Calculated properties

r2SCAN run on Mo₂VO₆ [P4₂/mnm] finished: density of states within about 0.4 eV of the Fermi level = 0.398 states/eV per atom, spin polarisation near the Fermi level = 26.27 %, largest spin moment on one atom = 1.190 μB
LDA run on MgLa2Zn4In3 [C222], Pb substituting for In (4-fold site), 1 in 9 (remark: doubtful: it includes the strain energy of another functional's geometry) finished: substitution energy = 0.10 eV
SCAN run on ordered ZnS₀.₂₅Te₀.₇₅ [P4̄3m] (remark: doubtful: it includes the strain energy of another functional's geometry) finished: formation energy = -0.55 eV per atom
HSE06 run on ordered AlP₀.₃₇₅As₀.₅Sb₀.₁₂₅ [Pm], V_As⁰ (site 3 of 4), vs. pure elements, 64 atoms/cell finished: formation energy = 4.33 eV